First-principles data

Formula, Space group, System, Functional, Result
Fe8Ge3O16, "P1, triclinic", -, r2SCAN+U, calculated least direct gap 0.65 eV
YIn, P4/mmm, no spin, r2SCAN, density 6.41 g/cm³; cohesive energy 3.87 eV/atom; states at Fermi level 0.50 per eV per atom
hafnium nitride iodide (HfNI), "Pmmn, orthorhombic", -, r2SCAN+D4, net moment 0.00 μB/atom
barium silver telluride (BaAg4Te3), "Cmcm, orthorhombic", -, r2SCAN+rVV10, bulk modulus 45 GPa
LiMgBO3, Cm, -, r2SCAN, net moment 0.00 μB/atom
CsCo2(PO4)2, "I222, orthorhombic", -, r2SCAN, volume 19.7 Å³/atom
intermetallic MgNi2, "P6_3/mmc, hexagonal", "double counting: fixed, kelvin: 600", "PBEsol+DMFT at 600 K with a fixed double counting, paramagnetic", "paramagnet's gap by DMFT 0.0 eV; mass enhancement by DMFT 1.6; electronic heat capacity coefficient γ by DMFT, per formula unit 10.7 mJ/(mol K²); paramagnet's largest lasting local moment along one axis by DMFT 0.1 μB; largest instantaneous local moment along one axis by DMFT 0.96 μB"
manganese gold chloride (MnAuCl5), "I4, tetragonal", -, r2SCAN+U, energy of formation -0.77 eV/atom
skutterudite iron triantimonide, -, -, r2SCAN, density 7.19 g/cm³; energy above competing phases 49 meV/atom; cohesive energy 3.03 eV/atom; states at Fermi level 0.16 per eV per atom
chalcopyrite-type CuPN2, -, -, PBEsol, "mean linear thermal expansion at 300 K in the full quasi-harmonic approximation by PBEsol 7.2 10⁻⁶/K; share of the other modes' expansion at 300 K that stiffening modes cancel, by PBEsol 0.0 %"
MgCoMnF6, Cmm2, -, r2SCAN+U, density 3.91 g/cm³; energy above competing phases 5 meV/atom
strontium copper fluoride (SrCuF5), "C2/c, monoclinic", -, r2SCAN, calculated least direct gap 1.37 eV